Formula & Symmetry & Functional & Bulk modulus [GPa] \\
\hline
orthorhombic NbTcB3 & Cmcm, no. 63 & r2SCAN & 308 \\